Computed values

Q: What does r²SCAN+SOC give for electrons in Ga2Mg3S6 in R3?
A: The Seebeck coefficient (1e+18 cm⁻³ doping, 900 K) is -518 μV/K, the Seebeck coefficient (1e+19 cm⁻³ doping, 900 K) is -322 μV/K and the Seebeck coefficient (1e+20 cm⁻³ doping, 900 K) is -146 μV/K.

Q: What does HSE06+SOC give for electrons in In3Y2LaTe6 in C2/m?
A: The Seebeck coefficient (1e+18 cm⁻³ doping, 900 K) is 59 μV/K, the Seebeck coefficient (1e+19 cm⁻³ doping, 900 K) is -61 μV/K, the Seebeck coefficient (1e+20 cm⁻³ doping, 900 K) is -286 μV/K and the Seebeck coefficient (1e+21 cm⁻³ doping, 900 K) is -126 μV/K.

Q: What does HSE06+SOC give for holes in TeO3 in Pnma?
A: The Seebeck coefficient (1e+18 cm⁻³ doping, 900 K) is 850 μV/K, the Seebeck coefficient (1e+19 cm⁻³ doping, 900 K) is 652 μV/K, the Seebeck coefficient (1e+20 cm⁻³ doping, 900 K) is 454 μV/K and the Seebeck coefficient (1e+21 cm⁻³ doping, 900 K) is 257 μV/K.

Task: estimate the r²SCAN+SOC result for holes in TiSc2O5 in Cmc21.
Answer: Seebeck coefficient (1e+18 cm⁻³ doping, 900 K) 816 μV/K, Seebeck coefficient (1e+19 cm⁻³ doping, 900 K) 618 μV/K, Seebeck coefficient (1e+20 cm⁻³ doping, 900 K) 421 μV/K and Seebeck coefficient (1e+21 cm⁻³ doping, 900 K) 231 μV/K

Task: estimate the r²SCAN+SOC result for electrons in dittmarite-type KMgPO4·H2O.
Answer: Seebeck coefficient (1e+18 cm⁻³ doping, 900 K) -542 μV/K, Seebeck coefficient (1e+19 cm⁻³ doping, 900 K) -345 μV/K and Seebeck coefficient (1e+20 cm⁻³ doping, 900 K) -161 μV/K

Q: What does r²SCAN+SOC give for electrons in Na2C2O4 in P21/c?
A: The Seebeck coefficient (1e+18 cm⁻³ doping, 900 K) is -771 μV/K, the Seebeck coefficient (1e+19 cm⁻³ doping, 900 K) is -572 μV/K, the Seebeck coefficient (1e+20 cm⁻³ doping, 900 K) is -375 μV/K and the Seebeck coefficient (1e+21 cm⁻³ doping, 900 K) is -182 μV/K.

Task: estimate the HSE06+SOC result for holes in TaInMg2O6 in R3.
Answer: Seebeck coefficient (1e+18 cm⁻³ doping, 900 K) 850 μV/K, Seebeck coefficient (1e+19 cm⁻³ doping, 900 K) 652 μV/K, Seebeck coefficient (1e+20 cm⁻³ doping, 900 K) 454 μV/K and Seebeck coefficient (1e+21 cm⁻³ doping, 900 K) 258 μV/K

Q: What does HSE06+SOC give for holes in Ti2Y2O5Se2 in I4/mmm?
A: The Seebeck coefficient (1e+18 cm⁻³ doping, 900 K) is 584 μV/K, the Seebeck coefficient (1e+19 cm⁻³ doping, 900 K) is 428 μV/K, the Seebeck coefficient (1e+20 cm⁻³ doping, 900 K) is 242 μV/K and the Seebeck coefficient (1e+21 cm⁻³ doping, 900 K) is 134 μV/K.

Task: estimate the HSE06+SOC result for holes in CdMg5O6 in C2/m.
Answer: Seebeck coefficient (1e+18 cm⁻³ doping, 900 K) 734 μV/K, Seebeck coefficient (1e+19 cm⁻³ doping, 900 K) 536 μV/K, Seebeck coefficient (1e+20 cm⁻³ doping, 900 K) 342 μV/K and Seebeck coefficient (1e+21 cm⁻³ doping, 900 K) 172 μV/K

Q: What does r²SCAN+SOC give for electrons in BaPbF6 in R-3?
A: The Seebeck coefficient (1e+18 cm⁻³ doping, 900 K) is -614 μV/K, the Seebeck coefficient (1e+19 cm⁻³ doping, 900 K) is -416 μV/K, the Seebeck coefficient (1e+20 cm⁻³ doping, 900 K) is -226 μV/K and the Seebeck coefficient (1e+21 cm⁻³ doping, 900 K) is -74 μV/K.

Task: estimate the r²SCAN+SOC result for holes in RbSc5Te8 in C2/m (remark: The undoped crystal's own electrons and holes change the coefficient by 10 μV/K or more up to 10¹⁹ per cm³ at 600 K and up to 10¹⁹ at 900 K, and the second set's often at heavier doping and lower temperature too. Those values hang on the gap, and on giving electrons and holes the same relaxation time. r2SCAN usually makes a gap too narrow. HSE06 gives these bands a gap of 0.71 eV).
Answer: Seebeck coefficient (1e+18 cm⁻³ doping, 900 K) 108 μV/K, Seebeck coefficient (1e+19 cm⁻³ doping, 900 K) 177 μV/K, Seebeck coefficient (1e+20 cm⁻³ doping, 900 K) 183 μV/K and Seebeck coefficient (1e+21 cm⁻³ doping, 900 K) 49 μV/K

Q: What does HSE06+SOC give for holes in ordered Hg0.5Cd0.5O in C2/m?
A: The Seebeck coefficient (1e+18 cm⁻³ doping, 900 K) is 838 μV/K, the Seebeck coefficient (1e+19 cm⁻³ doping, 900 K) is 640 μV/K, the Seebeck coefficient (1e+20 cm⁻³ doping, 900 K) is 442 μV/K and the Seebeck coefficient (1e+21 cm⁻³ doping, 900 K) is 245 μV/K.

Task: estimate the r²SCAN+SOC result for holes in RbAl(NH2)4 in P4/n (remark: The holes are so heavy that they may hop rather than move in bands, which the calculation assumes).
Answer: Seebeck coefficient (1e+18 cm⁻³ doping, 900 K) 821 μV/K, Seebeck coefficient (1e+19 cm⁻³ doping, 900 K) 623 μV/K, Seebeck coefficient (1e+20 cm⁻³ doping, 900 K) 424 μV/K and Seebeck coefficient (1e+21 cm⁻³ doping, 900 K) 222 μV/K

Q: What does HSE06+SOC give for holes in Ca3BiP in Pnma?
A: The Seebeck coefficient (1e+18 cm⁻³ doping, 900 K) is 600 μV/K, the Seebeck coefficient (1e+19 cm⁻³ doping, 900 K) is 408 μV/K, the Seebeck coefficient (1e+20 cm⁻³ doping, 900 K) is 226 μV/K and the Seebeck coefficient (1e+21 cm⁻³ doping, 900 K) is 76 μV/K.

Q: What does HSE06+SOC give for holes in Zr3PbO4F6 in Fm-3m?
A: The Seebeck coefficient (1e+18 cm⁻³ doping, 900 K) is 606 μV/K, the Seebeck coefficient (1e+19 cm⁻³ doping, 900 K) is 409 μV/K, the Seebeck coefficient (1e+20 cm⁻³ doping, 900 K) is 218 μV/K and the Seebeck coefficient (1e+21 cm⁻³ doping, 900 K) is 74 μV/K.

Q: What does r²SCAN+SOC give for electrons in wurtz-stannite CdAg2GeS4?
A: The Seebeck coefficient (1e+18 cm⁻³ doping, 900 K) is -419 μV/K, the Seebeck coefficient (1e+19 cm⁻³ doping, 900 K) is -230 μV/K and the Seebeck coefficient (1e+20 cm⁻³ doping, 900 K) is -86 μV/K.

Q: What does HSE06+SOC give for electrons in melilite-type ZnSr2Ge2OS6?
A: The Seebeck coefficient (1e+18 cm⁻³ doping, 900 K) is -524 μV/K, the Seebeck coefficient (1e+19 cm⁻³ doping, 900 K) is -331 μV/K, the Seebeck coefficient (1e+20 cm⁻³ doping, 900 K) is -173 μV/K and the Seebeck coefficient (1e+21 cm⁻³ doping, 900 K) is -70 μV/K.

Q: What does r²SCAN+SOC give for electrons in Bi2Rh in P-1 (remark: The undoped crystal's own electrons and holes change the coefficient by 10 μV/K or more up to 10²⁰ per cm³ at 300 K, up to 10²¹ at 600 K and up to 10²¹ at 900 K, and the second set's often at heavier doping and lower temperature too. Those values, of which some even have their sign reversed, hang on the overlap, and on giving electrons and holes the same relaxation time. HSE06 gives these bands no gap)?
A: The Seebeck coefficient (1e+18 cm⁻³ doping, 900 K) is 4 μV/K, the Seebeck coefficient (1e+19 cm⁻³ doping, 900 K) is 4 μV/K, the Seebeck coefficient (1e+20 cm⁻³ doping, 900 K) is 0 μV/K and the Seebeck coefficient (1e+21 cm⁻³ doping, 900 K) is -25 μV/K.

Q: What does HSE06+SOC give for holes in CuScHfSe4 in Imma?
A: The Seebeck coefficient (1e+18 cm⁻³ doping, 900 K) is 60 μV/K, the Seebeck coefficient (1e+19 cm⁻³ doping, 900 K) is 350 μV/K, the Seebeck coefficient (1e+20 cm⁻³ doping, 900 K) is 217 μV/K and the Seebeck coefficient (1e+21 cm⁻³ doping, 900 K) is 90 μV/K.

Q: What does r²SCAN+SOC give for holes in AlRhFeTi in F-43m (remark: The undoped crystal's own electrons and holes change the coefficient by 10 μV/K or more up to 10¹⁹ per cm³ at 600 K and up to 10²⁰ at 900 K, and the second set's often at heavier doping and lower temperature too. Those values hang on the gap, and on giving electrons and holes the same relaxation time. HSE06 gives these bands a gap of 1.28 eV)?
A: The Seebeck coefficient (1e+18 cm⁻³ doping, 900 K) is 58 μV/K, the Seebeck coefficient (1e+19 cm⁻³ doping, 900 K) is 85 μV/K, the Seebeck coefficient (1e+20 cm⁻³ doping, 900 K) is 193 μV/K and the Seebeck coefficient (1e+21 cm⁻³ doping, 900 K) is 99 μV/K.

Task: estimate the HSE06+SOC result for electrons in RbOH·H2O in Cmc21.
Answer: Seebeck coefficient (1e+18 cm⁻³ doping, 900 K) -533 μV/K, Seebeck coefficient (1e+19 cm⁻³ doping, 900 K) -337 μV/K and Seebeck coefficient (1e+20 cm⁻³ doping, 900 K) -155 μV/K

Q: What does r²SCAN+SOC give for electrons in Ag2BaGeSe3S in P1 (remark: The undoped crystal's own electrons and holes change the coefficient by 10 μV/K or more up to 10¹⁹ per cm³ at 900 K, and the second set's often at heavier doping and lower temperature too. Those values hang on the gap, and on giving electrons and holes the same relaxation time. r2SCAN usually makes a gap too narrow. HSE06 gives these bands a gap of 1.13 eV)?
A: The Seebeck coefficient (1e+18 cm⁻³ doping, 900 K) is -219 μV/K, the Seebeck coefficient (1e+19 cm⁻³ doping, 900 K) is -371 μV/K, the Seebeck coefficient (1e+20 cm⁻³ doping, 900 K) is -198 μV/K and the Seebeck coefficient (1e+21 cm⁻³ doping, 900 K) is -80 μV/K.

Q: What does HSE06+SOC give for holes in La3WN5 in I4/mcm?
A: The Seebeck coefficient (1e+18 cm⁻³ doping, 900 K) is 779 μV/K, the Seebeck coefficient (1e+19 cm⁻³ doping, 900 K) is 582 μV/K, the Seebeck coefficient (1e+20 cm⁻³ doping, 900 K) is 384 μV/K and the Seebeck coefficient (1e+21 cm⁻³ doping, 900 K) is 187 μV/K.

Task: estimate the r²SCAN+SOC result for electrons in VO(PO4) in P4/n.
Answer: Seebeck coefficient (1e+18 cm⁻³ doping, 900 K) -827 μV/K, Seebeck coefficient (1e+19 cm⁻³ doping, 900 K) -629 μV/K, Seebeck coefficient (1e+20 cm⁻³ doping, 900 K) -430 μV/K and Seebeck coefficient (1e+21 cm⁻³ doping, 900 K) -233 μV/K